Calculated properties

Task: estimate the SCAN result for rhombohedral SrBi2PbO6 in R3 (fixed SrBi2TiO6 cell).
Answer: reflectivity at 589 nm 23.92 %, refractive index n (λ = 589 nm) 2.913, optical constant k at λ = 589 nm 0.065, refractive index n (λ = 193 nm) 1.994 and optical constant k at λ = 193 nm 1.677

Q: What does LAK give for Ti2Ni2In in P4/mbm?
A: The reflectivity at 589 nm is 57.71 %, the refractive index n (λ = 589 nm) is 3.318, the optical constant k at λ = 589 nm is 3.569, the refractive index n (λ = 193 nm) is 1.397 and the optical constant k at λ = 193 nm is 2.098.

Task: estimate the r2SCAN+D3(BJ) result for monoclinic HfZrI4Cl2 in C2 (ε_biax = +2% in the (001) plane, all other strains zero).
Answer: reflectivity at 589 nm 12.66 %, refractive index n (λ = 589 nm) 2.103, optical constant k at λ = 589 nm 0.055, refractive index n (λ = 193 nm) 2.090 and optical constant k at λ = 193 nm 0.886

Q: What does r2SCAN give for orthorhombic CuCd2GaTe4 in Pmn21?
A: The reflectivity at 589 nm is 30.63 %, the refractive index n (λ = 589 nm) is 3.353, the refractive index n (λ = 193 nm) is 1.541 and the optical constant k at λ = 193 nm is 2.212.

Q: What does TPSS give for hexagonal PbRhO3 in P63/mmc (fixed BaRhO3 cell)?
A: The reflectivity at 589 nm is 23.26 %, the refractive index n (λ = 589 nm) is 2.619, the optical constant k at λ = 589 nm is 0.745 and the refractive index n (λ = 193 nm) is 1.330.

Q: What does r2SCAN+D3(BJ) give for monoclinic MnNbS4 in P2/m (fixed NbWS4 cell)?
A: The reflectivity at 589 nm is 28.72 %, the refractive index n (λ = 589 nm) is 2.639, the optical constant k at λ = 589 nm is 1.252, the refractive index n (λ = 193 nm) is 1.618 and the optical constant k at λ = 193 nm is 1.837.

Q: What does M05 give for Cd5MgSTe5 in Pmm2?
A: The reflectivity at 589 nm is 18.28 %, the refractive index n (λ = 589 nm) is 2.494, the optical constant k at λ = 589 nm is 0.000, the refractive index n (λ = 193 nm) is 2.590 and the optical constant k at λ = 193 nm is 2.164.

Q: What does PBEsol give for MgVO3 in Cmcm (-2% biaxial strain in the (010) plane)?
A: The reflectivity at 589 nm is 8.823 %, the refractive index n (λ = 589 nm) is 1.792, the optical constant k at λ = 589 nm is 0.258, the refractive index n (λ = 193 nm) is 2.046 and the optical constant k at λ = 193 nm is 1.089.

Task: estimate the PBEsol result for MnP-type RuP (at 4 GPa).
Answer: reflectivity at 589 nm 45.52 %, refractive index n (λ = 589 nm) 3.840, optical constant k at λ = 589 nm 2.183, refractive index n (λ = 193 nm) 2.457 and optical constant k at λ = 193 nm 2.673

Q: What does r2SCAN give for CdTe in P63/mmc (at 4 GPa)?
A: The reflectivity at 589 nm is 29.49 %, the refractive index n (λ = 589 nm) is 3.317, the optical constant k at λ = 589 nm is 0.425, the refractive index n (λ = 193 nm) is 1.488 and the optical constant k at λ = 193 nm is 1.864.
Experimentally, CdTe (F-43m) at ambient pressure has a refractive index of 2.67 (below the gap).

Task: estimate the PBEsol result for orthorhombic TiSe in Pnma (biaxially strained by -1.2% in the (001) plane).
Answer: reflectivity at 589 nm 47.82 %, refractive index n (λ = 589 nm) 2.920, optical constant k at λ = 589 nm 2.649, refractive index n (λ = 193 nm) 2.033 and optical constant k at λ = 193 nm 2.466

Task: estimate the PBEsol result for orthorhombic TaNi2Pd in Pmmn.
Answer: reflectivity at 589 nm 55.42 %, refractive index n (λ = 589 nm) 4.470, optical constant k at λ = 589 nm 3.191, refractive index n (λ = 193 nm) 1.399 and optical constant k at λ = 193 nm 2.330

Task: estimate the PBEsol result for monoclinic Zr3Pt2Si4 in C2/m (biaxially strained by +0.75% in the (010) plane).
Answer: reflectivity at 589 nm 53.09 %, refractive index n (λ = 589 nm) 3.388, optical constant k at λ = 589 nm 3.104, refractive index n (λ = 193 nm) 2.002 and optical constant k at λ = 193 nm 2.430

Q: What does PBEsol give for Mg2Ga2O5 in P63/mmc (on the lattice of Mg2In2O5)?
A: The reflectivity at 589 nm is 16.96 %, the refractive index n (λ = 589 nm) is 2.318, the optical constant k at λ = 589 nm is 0.396, the refractive index n (λ = 193 nm) is 1.901 and the optical constant k at λ = 193 nm is 1.113.

Task: estimate the r2SCAN+rVV10 result for Lu2Ge2O5 in P-3m1 (on the lattice of Sc2Ge2O5).
Answer: reflectivity at 589 nm 22.18 %, refractive index n (λ = 589 nm) 2.730, optical constant k at λ = 589 nm 0.346, refractive index n (λ = 193 nm) 1.916 and optical constant k at λ = 193 nm 1.586

Q: What does r2SCAN give for orthorhombic Sn in Cmcm (remark: doubtful: it relaxed to a cell whose proportions differ from the given one's by over 8%)?
A: The reflectivity at 589 nm is 90.67 %, the refractive index n (λ = 589 nm) is 0.880, the optical constant k at λ = 589 nm is 5.846, the refractive index n (λ = 193 nm) is 0.506 and the optical constant k at λ = 193 nm is 2.147.
In experiments on Sn (I41/amd), the refractive index is 1.418 (at 668 nm, bulk metal).

Task: estimate the rev-vdW-DF2 result for orthorhombic MgCd2SnS4 in Imm2.
Answer: reflectivity at 589 nm 32.10 %, refractive index n (λ = 589 nm) 3.402, optical constant k at λ = 589 nm 0.814, refractive index n (λ = 193 nm) 1.635 and optical constant k at λ = 193 nm 1.821

Q: What does TPSS give for hexagonal TaNiGe in P-62m?
A: The reflectivity at 589 nm is 51.11 %, the refractive index n (λ = 589 nm) is 4.101, the optical constant k at λ = 589 nm is 2.744, the refractive index n (λ = 193 nm) is 2.375 and the optical constant k at λ = 193 nm is 2.266.

Q: What does PBEsol give for InAlTe2 in I4/mcm (started as C2/c)?
A: The reflectivity at 589 nm is 48.19 %, the refractive index n (λ = 589 nm) is 5.171, the optical constant k at λ = 589 nm is 1.355, the refractive index n (λ = 193 nm) is 1.030 and the optical constant k at λ = 193 nm is 2.371.

Q: What does r2SCAN give for TaRu in P4/mmm (-0.75% uniaxial strain along [001])?
A: The reflectivity at 589 nm is 48.92 %, the refractive index n (λ = 589 nm) is 3.931, the optical constant k at λ = 589 nm is 2.544, the refractive index n (λ = 193 nm) is 1.512 and the optical constant k at λ = 193 nm is 3.348.

Q: What does SOGGA11 give for monoclinic As2S3 in P21/m (fixed Sb2S3 cell)?
A: The reflectivity at 589 nm is 54.88 %, the refractive index n (λ = 589 nm) is 3.147, the optical constant k at λ = 589 nm is 3.271, the refractive index n (λ = 193 nm) is 1.250 and the optical constant k at λ = 193 nm is 1.547.
In experiments on unstrained As2S3 (amorphous), the refractive index is 2.41 (infrared).

Q: What does G0W0+BSE give for orthorhombic MgZnGa2Al2O8 in Imm2?
A: The reflectivity at 589 nm is 9.072 % and the refractive index n (λ = 589 nm) is 1.862.

Task: estimate the PBEsol result for orthorhombic LiCoN in Pmn21 (biaxially strained by +3% in the (010) plane).
Answer: reflectivity at 589 nm 58.12 %, refractive index n (λ = 589 nm) 3.073, optical constant k at λ = 589 nm 3.572, refractive index n (λ = 193 nm) 1.525 and optical constant k at λ = 193 nm 1.632

Q: What does r2SCAN give for orthorhombic Ta2C in Pnma?
A: The reflectivity at 589 nm is 51.68 %, the refractive index n (λ = 589 nm) is 3.718, the optical constant k at λ = 589 nm is 2.919, the refractive index n (λ = 193 nm) is 2.104 and the optical constant k at λ = 193 nm is 2.249.

Task: estimate the G0W0+BSE result for NiAs-type BaO (ε_biax = -2.4% in the (11-20) plane, all other strains zero).
Answer: reflectivity at 589 nm 14.41 % and refractive index n (λ = 589 nm) 2.224
When unstrained BaO (Fm-3m) is measured, the refractive index is 1.98 (at 589.3 nm, 293 K).

Q: What does rev-vdW-DF2 give for trigonal MoSn2S2Se4 in P3m1 (at 3 GPa)?
A: The reflectivity at 589 nm is 41.96 %, the refractive index n (λ = 589 nm) is 4.122, the optical constant k at λ = 589 nm is 1.474, the refractive index n (λ = 193 nm) is 1.589 and the optical constant k at λ = 193 nm is 2.397.

Q: What does r2SCAN give for tetragonal SrCoCuGa2 in P4/mmm?
A: The reflectivity at 589 nm is 48.73 %, the refractive index n (λ = 589 nm) is 4.388, the optical constant k at λ = 589 nm is 2.282, the refractive index n (λ = 193 nm) is 1.315 and the optical constant k at λ = 193 nm is 1.861.

Q: What does mBEEF give for hexagonal Hf5Si3 in P63/mcm (fixed Ti5Si3 cell)?
A: The reflectivity at 589 nm is 51.89 %, the refractive index n (λ = 589 nm) is 3.970, the optical constant k at λ = 589 nm is 2.882, the refractive index n (λ = 193 nm) is 2.278 and the optical constant k at λ = 193 nm is 1.983.

Task: estimate the mBEEF result for tetragonal ScPdNS in P4/mmm.
Answer: reflectivity at 589 nm 51.31 %, refractive index n (λ = 589 nm) 1.313, optical constant k at λ = 589 nm 2.331, refractive index n (λ = 193 nm) 1.867 and optical constant k at λ = 193 nm 1.756

Task: estimate the r2SCAN result for cubic PdPt3Ge8 in Pm-3m (fixed PdPt3Sn8 cell).
Answer: reflectivity at 589 nm 70.55 %, optical constant k at λ = 589 nm 4.145 and optical constant k at λ = 193 nm 2.096

Q: What does MVS give for L12 PtNi3?
A: The reflectivity at 589 nm is 69.06 %, the refractive index n (λ = 589 nm) is 2.503, the optical constant k at λ = 589 nm is 4.482, the refractive index n (λ = 193 nm) is 1.263 and the optical constant k at λ = 193 nm is 1.637.

Task: estimate the PBEsol result for tetragonal Sr3TiFe2O9 in P4/mmm (under uniaxial strain of -1.6% in the [110] direction).
Answer: reflectivity at 589 nm 36.55 %, refractive index n (λ = 589 nm) 2.272, optical constant k at λ = 589 nm 1.902, refractive index n (λ = 193 nm) 1.522 and optical constant k at λ = 193 nm 0.622